rev-vdW-DF2 predicts that the reaction AlH(CH3)2* → AlH(CH3)* + CH3* on Al-terminated γ-TiAl(110) precovered with 4.4 N(CH3)2 per nm² (periodic surface cell of 1.37 square nanometres) (remark: this method missed its lab check on clean surfaces' barriers; the layer rearranges into a higher form than its reference, and a lower one may exist; only an estimate, as no saddle converged; the clean surface's value is doubtful; further bonds break past the saddle) has a transition-state energy relative to that on the clean surface, both referenced to the gas phase of 1.10 eV. RPBE on r2SCAN+rVV10 geometries predicts that a polar Pca2_1 Hf0.5Zr0.5O2(001) slab between the N faces of two TiN(111) electrodes shorted together (tFE = 8 cation layers, ordered cations, B1-TiN strained to the FE lattice, abrupt monodomain model, P vs. cubic fluorite) (remark: not checked against measurements; an electrode reconstructed) has an out-of-plane electric field in the film (negative when opposite to the polarization) of 8.4 MV/cm. r2SCAN on r2SCAN+rVV10 geometries predicts that a T-phase (P42/nmc) ZrO2 (101) film with 6 layers of metal ions and vacuum on both sides (indexed on a 3.6 × 3.6 × 5.2 Å cell, with 2 H2O taken up on each face, doped with 2 Y for Zr and 1 O vacancy per 45 Å² cell, dopants in the second cation layer) (remark: not checked against measurements; includes a lasting rearrangement of the host; sensitive to the arrangement of H) has a change in the vacuum level difference across the slab relative to the undoped slab (surface closer to the dopants minus surface farther away) of -0.76 eV. HSE06 gives magnesium at the silicon position paired with vanadium at the silicon position in 4H-SiC (4H polytype, charge 0, spin 1/2, on the hexagonal site of Si and the quasi-cubic site of Si, about C1 symmetry, nucleus: C with 4 Si at 1.88 to 1.90 Å, 2.89 Å from the atom with the most spin) a ¹³C hyperfine tensor eigenvalue with the smallest absolute value of 3.15 MHz, an intermediate-magnitude principal value of the ¹³C hyperfine tensor of 3.23 MHz, a ¹³C hyperfine tensor eigenvalue with the largest absolute value of 31.4 MHz and a core-polarization contribution to the ¹³C isotropic hyperfine coupling constant of -10.5 MHz. r2SCAN with HSE06 band edges predicts that rhodium at the boron position in zinc-blende BP (under the most favourable growth conditions for the dopant, Δμ_Rh = -0.95 eV and Δμ_B = -0.33 eV relative to the elemental phases) (remark: not checked against measurements) has a formation energy in the +2 charge state with the Fermi level at the valence band maximum of 2.26 eV, a formation energy in the +1 charge state with the Fermi level at the valence band maximum of 2.60 eV, a formation energy in the -1 charge state with the Fermi level at the valence band maximum of 5.44 eV and a formation energy for EF in the middle of the band gap of 3.58 eV. ωB97X-D3(BJ) gives the gas-phase reaction Rh(Me-amd)(CO)2 + H2S → RhH(Me-amd)(SH)(CO)2 (Me-amd: N,N'-dimethylacetamidinate) an entropy change from separated reactants to the transition state on the singlet potential energy surface at 298 K and 1 bar of -148.7 J/(mol K) and a ZPVE term in the enthalpy barrier for the singlet channel with respect to infinitely separated reactants of 0.5 kJ mol⁻¹. HISS predicts that antisite antimony on the gallium sublattice in GaSb-I (spin state with total moment 0 μB for defect charge +2 and 1 μB for defect charge +1) (remark: from an extrapolated curve; such barriers missed their lab check, and real ones can be far lower) has a height of the crossing point above the initial-state minimum in the configuration coordinate diagram, electron capture at q = +2 of 0.71 eV. r2SCAN predicts that Ar trapped at a vacancy in Ir (Fm-3m) (Ar next to 12 Ir) has a minimum Ar-Ir distance of 2.80 Å and a distance from Ar to the nearest ideal Ir lattice site (vacant) of 0.00 Å. r2SCAN predicts that vacancy-mediated iron diffusion in tetragonal TiTaN2 (I41/amd, no. 141) (ordered compound, not a random alloy, X_N–V_N pair (X = migrating atom)) (remark: not checked against measurements; activation energies built on it missed their lab check) has a migration energy along [010] of 2.34 eV, an upper bound on the migration barrier for three-dimensional diffusion of 2.40 eV and an energy of the highest solute–vacancy exchange transition state above the lowest-energy solute–vacancy pair of 1.08 eV. rev-vdW-DF2 gives the reaction Al(CH3CH(CH2)CH3)2(dmap)* → Al(CH3CH(CH2)CH3)2* + dmap* on Al-terminated Ni2Al3(10-11) (dmap: 1-dimethylamino-2-propoxide) (remark: this method missed its lab check) a forward activation barrier from the adsorbed reactant of 0.64 eV and an apparent activation energy relative to the gas-phase reactant of -1.36 eV. r2SCAN gives a freestanding (111) thin film (t = 0.38 nm) of cubic TaN (Fm-3m, no. 225) (3 atomic planes, top and bottom surfaces terminated by tantalum) (remark: this method missed its lab check on elements' work functions) an electron work function of 4.85 eV. ωB97X-D3(BJ) predicts that the post-reactive complex for MoH(O)2I + SiH4 → MoH2(O)2 + SiH3I (ligand exchange, gas phase) (S = 0) has an entropy relative to the separated reactants at 298 K and 1 bar of -136.5 J/(mol K) and a Hirshfeld charge of the first reactant fragment of -0.05 e. PBEsol predicts that the band of the rock of CH3 bonded to C (mixed with the C-O stretch of O bonded to C and Hf; the 2nd highest in wavenumber of 5 such; 2 modes per cell) at the reacting site after the step O-H* + Hf(OiPr)4 → O-Hf(OiPr)3* + iPrOH on α-cristobalite SiO2(101) surface with 4.9 single silanol groups per nm² (slab model with a cell area of 1.6 nm²) (remark: not checked against measurements; another conformer than in r2SCAN+rVV10; the product may have lower forms; rough, from few k-points) has an IR band intensity per simulation cell (sum over both field directions parallel to the surface) of 240 km/mol. r2SCAN+rVV10 gives polar orthorhombic (Pca21) ZrO2 with Nd on 6.25% of the cation sites and compensating vacancies on 1.56% of the O sites (clamped to the polar phase's (111) plane at 0% biaxial strain, in its own lowest orientation, one quasi-random Zr30Nd2O63 cell) (remark: not checked against measurements) an energy difference from the polar Pca2_1 film, E − E_film(Pca2_1) of 0.0 meV per formula unit. HSE06 on r2SCAN geometries predicts that a Zn atom (bonded to 4 O at 1.93 to 2.09 Å) (the lower in coupling of 2 such) in amorphous indium zinc oxide with an atomic In:Zn ratio of 1:2 (defect-free quenched configuration #4) (remark: such values missed their lab check; a learned potential made the glass; the sign means little, as η is near 1) has a C_Q(⁶⁷Zn) of -22.6 MHz. TASK on r2SCAN+rVV10 geometries gives 2H-MoS2 (P63/mmc) with a substitutional Ru_Mo density of 7.7×10²⁰ cm⁻³ (4.17% of the Mo sublattice) (no SOC, bulk layered, periodic neutral dopants at the undoped r2SCAN+rVV10 lattice constants, mm2 site) (remark: not checked against measurements; another form is close in energy, and other methods may prefer it; the valence band edge is ill-defined) a shift of the lowest VBM sublevel (doped − undoped) of -0.104 eV, a weight of the lowest split VBM level in the spectral function of 78 %, a doping-induced shift of the second-lowest sublevel of the split valence band edge of 0.199 eV and a spectral weight of the second-lowest VBM-derived level of 18 %.